Compound; Space group; Case; Method; Remark; Result
copper; Fm-3m; interstitial O atom (O_i), O absorbed from O2 gas into its preferred site, coordinated to 6 Cu; PBEsol on rescaled r2SCAN geometries; the same calculation in r2SCAN missed its lab check on heats of solution; "solution energy without ZPE correction 0.24 eV; zero-point-corrected dissolution energy (zero-point term from r²SCAN) 0.27 eV"
alpha-quartz silicon dioxide; -; Si self-interstitial (Si_i), total magnetic moment 0 μB for q = +2 and 1 μB for q = +1, metastable configuration at q = +2; HSE06 hybrid DFT; -; "generalised configuration coordinate offset ΔQ between the +2 and +1 charge states 7.72 amu^½ Å; maximum displacement of any atom between the q = +2 and q = +1 geometries 0.80 Å"
Al; Fm-3m; randomly placed interstitial O atoms, 2.9 per 100 lattice sites; DFT (PBEsol); -; g(EF), electronic density of states per atom at the Fermi level 0.39 states/(eV atom)
H at an interstitial site in amorphous In-Ga-Zn oxide (In:Ga:Zn = 3:1:2 at. ratio); -; sample average; r2SCAN + transition-state theory; "a learned potential made the glass; the activation energy is too high, to judge by measurements"; diffusion activation energy of the defect (charge state +1, 100–400 °C) 1.21 eV
free-standing (110) slab of polar orthorhombic (Pca21) Hf0.5Zr0.5O2 with 8 cation layers; -; polar direction c, Hf/Zr/Hf/Zr plane sequence, each surface loses 1 O and gains as many NH per 37 Å² cell; r2SCAN+rVV10; not checked against measurements; "average Bader charge per cation in cation layer 1 from each surface, both sides averaged 2.56 e; average Bader charge per cation in cation layer 2 from each surface, both sides averaged 2.64 e; average Bader charge per cation in cation layer 3 from each surface, both sides averaged 2.67 e; average Bader charge per cation in cation layer 4 from each surface, both sides averaged 2.67 e"
2H-molybdenum(IV) sulfide; P6_3/mmc; substitutional Pd impurity at the Mo site (PdMo), under the most favourable growth conditions for the dopant, Δμ_Pd = -0.85 eV and Δμ_Mo = -2.79 eV relative to the elemental phases; r2SCAN+rVV10 with HSE06 band edges; not checked against measurements; "ΔEf(q = +1) with the Fermi energy at the VBM 3.09 eV; ΔEf(q = 0) with the Fermi energy at the VBM 3.23 eV"
Mo self-diffusion along the Σ5 (310)[001] symmetric tilt grain boundary in bcc Mo; -; -; RPBE; the same calculation in r2SCAN missed its lab check; "diffusion activation energy along [001], including any defect formation 2.05 eV; diffusion activation energy along [1-30], including any defect formation 2.90 eV; activation energy in the easiest direction minus the bulk value -1.90 eV"
gas-phase reaction WCl2(NH2)4 → WCl(NH2)4 + Cl; -; -; PBE0-D3(BJ); -; "reactant W-Cl distance to the leaving group 2.405 Å; Σ(Wiberg-Mayer bond orders) to the leaving ligand 0.65; relaxed force constant (1/compliance constant) of the scissile bond 135 N/m; sum of Bader atomic charges over the leaving ligand in the reactant -0.62 e; vertical bond dissociation energy, electronic energy only 394 kJ mol⁻¹"
the first intermediate in the aqueous cleavage of the Si-N bond of Si(OH)3-NHSi(OH)3 (a cluster model of silicon nitride) by OH⁻; -; "3 further explicit waters, etchant at 1 mol/L, associative path; at this point: adduct"; ωB97M-V/SMD//B3LYP-D4; -; "bond order (Wiberg) of the Si–N linkage to the departing fragment 0.71; intrinsic atomic orbital partial charge on the central silicon atom 1.82 e; intrinsic atomic orbital (IAO) charge of the departing nitrogen -1.21 e"
Fe(110); -; -; RPBE; -; E_vac − EF 4.62 eV
copper dialuminide; I4/mcm; freestanding (101) thin film (t = 1.12 nm), 18-atomic-layer slab, Al-terminated on both sides, unrelaxed spacing of 0.34 Å to the subsurface Cu layer; r2SCAN meta-GGA; "not checked against measurements; partly reconstructed from the ideal cut"; "E − E_bulk per atom at 0 K 0.195 eV per atom; effective surface energy γ_eff at 0 K (excess energy per nominal area) 1.22 J m-2"
Si dangling bond backed by two O and one Si near the SiO2/Si(110) interface; -; 1.4 Å into the amorphous SiO2 from interface 1, total charge +1, reaction: Si-H + H in a bond of the channel → bare Si + H2; HISS; "one path at one site in one model; the same calculation in HSE06 missed its lab check"; "relative energy of the initial configuration (zero: isolated neutral dangling bond + gaseous H2 + hole at the top of the Si valence band) -1.12 eV; relative energy of the transition state (zero: isolated neutral dangling bond + gaseous H2 + hole at the top of the Si valence band) 0.52 eV; energy of the final state with respect to the bare neutral dangling bond, a free H2 molecule and a hole at the silicon valence band maximum -0.86 eV"
IrCl3(ad) + SiCl3(ad) → IrCl2(ad) + SiCl4(ad) on IrSi(011) (Si termination, b < a < c); -; -; optB88-vdW//rev-vdW-DF2; "the same calculation in rev-vdW-DF2 missed its lab check; a bond is so stretched that an adsorbate may be little more than its pieces; the barrier may be far too high, as the path may not begin at the reactant's lowest pose; the path may not begin at the reactant's pose; further bonds break past the saddle"; reaction barrier referenced to the separately adsorbed reactants 1.41 eV
cubic boron arsenide; -; substitutional P impurity at the B site (PB); r2SCAN with HSE06 band edges; -; "(2+/+) double donor level above the valence band 0.90 eV; (2+/+) double donor level below the conduction band 0.93 eV; (+/0) donor level above the valence band 1.36 eV; (+/0) donor level below the conduction band 0.47 eV"
AlCl3 adsorbate on the clean (111) surface of rhodium; -; intact molecule, surface coverage 1.01 nm^-2; vdW-DF2; at best metastable, as a reacted form is lower in r2SCAN+rVV10; shortest bond from adsorbate Al to surface Rh 2.48 Å
the gas-phase dissociative electron attachment e⁻ + InCl(NMe3) → In(NMe3)⁻ + Cl; -; -; r2SCAN-D4//ωB97X-D3(BJ); not checked against measurements; thermochemical reaction threshold ΔE(0 K) 4.39 eV
atomic F adsorbed on bare β-Ga2O3(010); -; coverage 0.73 per nm²; r2SCAN+rVV10; "the gap nearly closes, so it's sensitive to the cell and method; the surface is metastable, as it has a lower form"; "non-local dispersion part of the adsorption energy -0.05 eV; change in zero-point energy upon adsorption 0.06 eV; highest harmonic wavenumber of the adsorbate 432 cm⁻¹"
the gas-phase dissociative electron attachment e⁻ + AlMe2(OAc) → AlMe(OAc) + CH3⁻; -; -; CCSD(T)//ωB97X-D3(BJ); not checked against measurements; thermochemical reaction threshold ΔE(0 K) 3.65 eV
the gas-phase dissociative electron attachment e⁻ + AsHF2 → AsHF + F⁻; -; -; r2SCAN-D4//ωB97X-D3(BJ); not checked against measurements; thermochemical reaction threshold ΔE(0 K) 1.30 eV
scandium trialuminide; Pm-3m; V_Sc–He complex; r2SCAN meta-GGA; not checked against measurements; "log10 of the vacancy-to-host-atom ratio at which half of the helium is trapped at 100 °C -31.8; log10 of the vacancy-to-host-atom ratio at which half of the helium is trapped at 400 °C -18.0; log10 of the vacancy-to-host-atom ratio at which half of the helium is trapped at 800 °C -11.7"
amorphous HfO2 film surface with an areal OH density of 6.7/nm²; -; acetic acid adsorbed, cell footprint 1.19 nm², gas pressure set to 10 Pa; transition-state theory on rev-vdW-DF2//r2SCAN+rVV10; "not checked against measurements; one patch of a glass that a learned potential made"; log₁₀ of the equilibrium fractional surface coverage of the undissociated molecule at 250 °C, reactions excluded -2.8
gas-phase dissociative ionization e⁻ + IrCp(CO)(CNMe) → Ir(CO)(CNMe) + Cp⁺ + 2 e⁻; -; CNMe: methyl isocyanide; B2GP-PLYP-D3(BJ)//ωB97X-D3(BJ); not checked against measurements; thermochemical reaction threshold ΔE(0 K) 12.29 eV
aqueous conversion of [NbO(H2PO4)(OH)2(H2O)2] (distorted octahedral, singlet, ligand bound by 1 phosphoryl O, protonated at phosphoryl O ×2) to [NbO(H2PO4)(OH)2(H2O)] (octahedral, singlet, ligand bound by 2 phosphoryl O, protonated at phosphoryl O ×2); -; "balanced by liquid water; ligand, in any protonation state: phosphate"; PBE0-D3(BJ)/SMD//B3LYP-D4 with no outer waters; not checked against measurements; ΔG° at 25 °C 13.4 kJ mol⁻¹
Al-terminated θ-CuAl2(110) under a thin melt-quenched SiO2 layer deposited with about 4 extra O atoms per nm²; -; layer of 43 atoms per nm², mean of 2 samples, cut with its top layer 1.35 Å above the next (Al) layer, termination variant 1, 163 Å² surface cell; r2SCAN meta-GGA; a learned potential made the layer; "mean Al-O nearest-neighbour distance for bonds between added atoms and the substrate 1.85 Å; mean Al-Si nearest-neighbour distance for bonds between added atoms and the substrate 2.65 Å"
Ti(NH3)I(ads) → Ti(NH2)I(ads) + H(ads) on TiN(100) with mixed N/Ti termination; -; -; r2SCAN+rVV10//rev-vdW-DF2; the same calculation in rev-vdW-DF2 missed its lab check; forward activation barrier from the adsorbed reactant 0.54 eV
gas-phase dissociative ionization e⁻ + BCl2(OPh) → BCl2 + OPh⁺ + 2 e⁻; -; -; r2SCAN-D4//ωB97X-D3(BJ); not checked against measurements; thermochemical reaction threshold ΔE(0 K) 13.34 eV
bare Ru(0001); -; "Cl atom (in Cl4Mo; bonded to Mo, and to 2 Ru of the surface; one of 2 alike) of the adsorbed product of the step MoCl5 → MoCl4* + Cl*, coverage 0.99 per nm²"; r2SCAN ΔSCF on r2SCAN+rVV10 geometries; "its lab check passed, but had no case like this; the product may have lower forms"; Cl 2p3/2 core-level binding energy relative to EF (calibrated against one experimental peak) 199.01 eV
amorphous HfO2 on amorphous In3GaZn2O8; -; "Hf atom (bonded to 6 O at 1.98 to 2.51 Å; 2.5 Å from the defect's centre; 2.5 Å into the amorphous HfO2 from the interface) at interstitial H (charge +1; 0.2 Å into the amorphous HfO2 from the interface) in a stack"; HSE06 hybrid DFT; one small model of the interface; ground-state IAO charge of Hf 1.61 e
gas-phase reaction ZnMe2(NH3) → ZnMe2 + NH3; -; -; a collision-limit estimate on ωB97M(2)//PBE0-D3(BJ); not checked against measurements; "common logarithm of an upper bound on the high-pressure-limit rate constant in s⁻¹ at 200 °C 12.3; common logarithm of an upper bound on the high-pressure-limit rate constant in s⁻¹ at 300 °C 12.8; common logarithm of an upper bound on the high-pressure-limit rate constant in s⁻¹ at 400 °C 13.1"
gaseous Sn(OMe)⁻; -; triplet, anion of: methoxotin; ωB97X-D3(BJ); -; "zero-point vibrational energy 1.086 eV; lowest harmonic vibrational wavenumber 92 cm⁻¹; highest vibrational frequency in the harmonic approximation 2964 cm⁻¹"
(010) 180° domain wall in orthorhombic Pca21 Hf0.500Zr0.500O2; -; Pbca-type wall with reversal of the tetragonal pattern, polar layer facing polar layer, one random supercell of 168 sites; HSE06 on r2SCAN+rVV10 geometries; not checked against measurements; "domain wall energy per unit area -3 mJ/m²; mean barrier for the wall to move one step, held flat (with oxygen crossing the cation plane) 268 mJ/m²"
SiGe (F-43m) at a substitutional Pb doping level of 7.3×10²⁰ cm⁻³ (Ge-site dopant fraction x = 3.12%); -; long-range-ordered alloy, periodic impurities in the neutral charge state, lattice vectors from r2SCAN before doping, defect point group -43m; r2SCAN meta-GGA; not checked against measurements; "mean bond distance between the lead atom and its first neighbours 2.572 Å; distance of Pb from the ideal lattice position 0.00 Å; ⟨dNN⟩ of the replaced atom in the pure host 2.402 Å"